Calculations on one impact of a neutral 15 eV Ar atom on rearranged form of amorphous SiO2 with F (incident along the normal, aimed at a point 0.1 Å from the middle of the widest gap between the top atoms, on a line that passes 1.84 Å from F 0.5 Å below the top and 1.56 Å from O 1.2 Å below the top, slab at 0 K, depths below the host's highest atom, negative above it) with r²SCAN molecular dynamics (remark: one trajectory, not a mean; a learned potential made the glass) yield a distance from the projectile to its nearest atom (at 53 fs) of 2.56 Å, a distance from the projectile to its nearest atom (at 63 fs) of 2.14 Å, a distance from the projectile to its nearest atom (at 72.7 fs) of 1.92 Å, a distance from the projectile to its nearest atom (at 133.5 fs) of 2.63 Å, a distance from the projectile to its nearest atom (at 234.5 fs) of 2.85 Å and a distance from the projectile to its nearest atom (at 354.5 fs) of 2.94 Å. Calculations on one impact of a neutral 8 eV He atom on bare W(100) (incident along the normal, on a line that passes 1.18 Å from W at the top and 1.37 Å from W 1.5 Å below the top, slab at 0 K, depths below the host's highest atom, negative above it) with r²SCAN molecular dynamics (remark: one trajectory, not a mean) yield a distance from the projectile to its nearest atom (at 23.8 fs) of 1.44 Å, a distance from the projectile to its nearest atom (at 25.9 fs) of 1.38 Å, a distance from the projectile to its nearest atom (at 37.1 fs) of 1.77 Å, a distance from the projectile to its nearest atom (at 45.8 fs) of 2.13 Å, a distance from the projectile to its nearest atom (at 53.2 fs) of 2.87 Å and a distance from the projectile to its nearest atom (at 60.3 fs) of 3.91 Å. Calculations on one impact of a neutral 35 eV Ar atom on Si(100)-(2×1):Cl with one Cl per dimer Si atom (incident along the normal, on a line that passes 1.91 Å from Si 1.2 Å below the top and 0.14 Å from Si 2.5 Å below the top, slab at 0 K, depths below the host's highest atom, negative above it) with r²SCAN molecular dynamics (remark: one trajectory, not a mean) yield a distance from the projectile to its nearest atom (at 1 fs) of 3.69 Å, a distance from the projectile to its nearest atom (at 6 fs) of 3.26 Å, a distance from the projectile to its nearest atom (at 11 fs) of 2.91 Å, a distance from the projectile to its nearest atom (at 16.1 fs) of 2.69 Å, a distance from the projectile to its nearest atom (at 21.2 fs) of 2.62 Å and a distance from the projectile to its nearest atom (at 26.3 fs) of 2.74 Å. Calculations on one impact of a neutral 25 eV Ar atom on clean Si$_{0.5}$Ge$_{0.5}$(100)-p(2×2) surface with buckled dimers (projectile launched perpendicular to the surface, aimed to miss germanium 4.4 Å deep by 0.68 Å and silicon 5.8 Å deep by 1.25 Å, 0 K substrate, depths taken from the highest host atom, negative above it) with r²SCAN molecular dynamics (remark: one trajectory, not a mean) yield a distance from the projectile to its nearest atom (at 38.1 fs) of 2.31 Å, a distance from the projectile to its nearest atom (at 45.3 fs) of 2.05 Å, a distance from the projectile to its nearest atom (at 54.7 fs) of 1.61 Å, a distance from the projectile to its nearest atom (at 94 fs) of 2.52 Å, a distance from the projectile to its nearest atom (at 215.2 fs) of 2.69 Å and a distance from the projectile to its nearest atom (at 359.2 fs) of 3.25 Å. Calculations on one impact of a neutral 5 eV F atom on bare Cu(111) surface (at normal incidence, aiming point 0.1 Å from the highest Cu atom, line of incidence 0.10 Å from surface Cu and 1.36 Å from Cu at a depth of 2.1 Å, substrate at 0 K, depths relative to the highest substrate atom, positive into the substrate) with r²SCAN molecular dynamics (remark: one trajectory, not a mean) yield a distance from the projectile to its nearest atom (at 1.1 fs) of 2.81 Å, a distance from the projectile to its nearest atom (at 8.4 fs) of 2.17 Å, a distance from the projectile to its nearest atom (at 15.2 fs) of 1.53 Å, a distance from the projectile to its nearest atom (at 20.1 fs) of 1.29 Å, a distance from the projectile to its nearest atom (at 29.2 fs) of 1.98 Å and a distance from the projectile to its nearest atom (at 40.9 fs) of 2.98 Å. With r²SCAN molecular dynamics, we obtain for one impact of a neutral 5 eV H atom on bare Mo(110) (incident along the normal, aimed at a point 0.1 Å from the highest Mo atom, on a line that passes 0.10 Å from Mo at the top and 1.47 Å from Mo 2.1 Å below the top, slab at 0 K, depths below the host's highest atom, negative above it) (remark: one trajectory, not a mean; leaves out the loss to the electrons, which may be larger) a distance from the projectile to its nearest atom (at 0.3 fs) of 2.81 Å, a distance from the projectile to its nearest atom (at 2.1 fs) of 2.18 Å, a distance from the projectile to its nearest atom (at 3.8 fs) of 1.55 Å, a distance from the projectile to its nearest atom (at 5.9 fs) of 1.07 Å, a distance from the projectile to its nearest atom (at 6.8 fs) of 1.23 Å and a distance from the projectile to its nearest atom (at 8.7 fs) of 1.89 Å. With r²SCAN molecular dynamics, we obtain for one impact of a neutral 25 eV H atom on bare monoclinic HfO$_2$($\bar{1}$11) slab (projectile launched perpendicular to the surface, aimed to miss oxygen 1.2 Å deep by 0.80 Å and hafnium 1.2 Å deep by 1.59 Å, 0 K substrate, depths taken from the highest host atom, negative above it) (remark: one trajectory, not a mean) a distance from the projectile to its nearest atom (at 5.7 fs) of 0.99 Å, a distance from the projectile to its nearest atom (at 6.7 fs) of 1.45 Å, a distance from the projectile to its nearest atom (at 13.3 fs) of 1.46 Å, a distance from the projectile to its nearest atom (at 16 fs) of 0.67 Å, a distance from the projectile to its nearest atom (at 19.3 fs) of 1.74 Å and a distance from the projectile to its nearest atom (at 25 fs) of 1.35 Å. With r²SCAN molecular dynamics, we obtain for one impact of a neutral 6.8 eV Xe atom on bare Pt(111) surface (polar angle of incidence 30°, impact parameters of 1.75 Å and 1.50 Å with respect to two first-layer Pt atoms, surface temperature 0 K, depth counted downward from the top host atom) (remark: one trajectory, not a mean) a distance from the projectile to its nearest atom (at 113.5 fs) of 2.38 Å, a distance from the projectile to its nearest atom (at 149.5 fs) of 2.49 Å, a distance from the projectile to its nearest atom (at 209.5 fs) of 3.20 Å, a distance from the projectile to its nearest atom (at 269.5 fs) of 3.63 Å, a distance from the projectile to its nearest atom (at 299.5 fs) of 3.96 Å and a distance from the projectile to its nearest atom (at 359.5 fs) of 4.77 Å.